First-principles data

| compound | space group | functional | result |
|---|---|---|---|
| trigonal Ba₃MnU₂S₉ | P-3m1 | HSE06 hybrid DFT | theoretical band gap 1.8 eV |
| cubic MgPdCuAg | F-43m | r2SCAN meta-GGA | occupation n_4d per Pd atom 9.6; DOS-weighted average of E − EF over occupied Pd 4d states -2.98 eV; occupation n_3d per Cu atom 9.8; DOS-weighted average of E − EF over occupied Cu 3d states -2.49 eV; occupation n_4d per Ag atom 9.9; DOS-weighted average of E − EF over occupied Ag 4d states -5.44 eV |
| cubic Ba₂ZnNbO₆ | Fm-3m | r2SCAN meta-GGA | plasma energy 2.34 eV; root mean square (RMS) electron velocity on the Fermi surface 2.40 ×10⁵ m/s; product of electrical resistivity ρ and carrier mean free path λ 25.4 ×10⁻¹⁶ Ω m²; current spin polarisation P -99 % |
| monoclinic Ag₂BiScSe₄ | P2/m | r2SCAN meta-GGA | incompressibility 64 GPa |
| CuMnBr4 | P2 | r2SCAN+U+rVV10 | first-neighbor distance r(Cu–Br) 2.38 angstrom; first-neighbor distance r(Mn–Br) 2.58 angstrom |
| orthorhombic BiIn₂TeO₈ | Cmmm | r2SCAN meta-GGA | imaginary dielectric function ε2 (interband only) at 3 eV 2.3; imaginary dielectric function ε2 (interband only) at 5 eV 2.1 |
| Sr2MgGa | P4/mmm | r2SCAN meta-GGA | ΔEf -0.2 eV per atom |
| monoclinic Tl₂OsI₂Br₄ | C2/m | r2SCAN+rVV10 | electron density-of-states effective mass 1.6 m₀; effective density of states in the conduction band at 300 K 4.9e+19 cm⁻³; E(next same-spin CB) − E(lowest CB) 0.18 eV; hole effective mass 2.1 m₀; mh* (DOS) 3.0 m₀; VB effective density of states at 300 K 1.3e+20 cm⁻³ |
| tetragonal ThBC | P4₁22 | r2SCAN meta-GGA | Th 6d projected DOS at the Fermi level (states/eV per Th atom) 0.33; Th 5f projected DOS at the Fermi level (states/eV per Th atom) 0.22; B 2p projected DOS at the Fermi level (states/eV per B atom) 0.21; C 2p projected DOS at the Fermi level (states/eV per C atom) 0.17 |
| hexagonal RbCoBr₃ | P6₃/mmc | r2SCAN+U+rVV10 | ΔEf -1.2 eV per atom |
| tetragonal Zr₄NiGe | I422 | r2SCAN meta-GGA | lightness (L*) 77; a* (CIELAB colour) 3; CIELAB b* (+ yellow, − blue) 0.00; C* (CIELAB color) 3 |
| orthorhombic Hf₄IrCu | Cmmm | r2SCAN meta-GGA | average Ir Bader charge -2.25 e; average Cu Bader charge -0.91 e |